Simulation summary

[r2SCAN+rVV10] hexagonal Sr6PdSb2 (#189): absolute value of eQV_zz/h at the antimony nucleus = 0.876 MHz, highest-frequency Sb NQR line = 0.263 MHz
[r2SCAN+rVV10] triclinic C17H18ClNO (#2): absolute value of eQV_zz/h at the nitrogen nucleus = 3.14 MHz, highest-frequency N NQR line = 2.46 MHz, chlorine electric field gradient (Vzz) = 35.2 ×10²¹ V/m², EFG asymmetry parameter η at the Cl site = 0.13, absolute value of eQV_zz/h at the chlorine nucleus = 69.5 MHz, highest-frequency Cl NQR line = 34.9 MHz
[DFT-r2SCAN] monoclinic Sr2MnPaS6 (#14): absolute value of eQV_zz/h at the manganese nucleus = 19.9 MHz, highest-frequency Mn NQR line = 5.84 MHz
[DFT-r2SCAN] EuMoO4Cl (P-1): absolute value of eQV_zz/h at the chlorine nucleus = 10.7 MHz, highest-frequency Cl NQR line = 5.36 MHz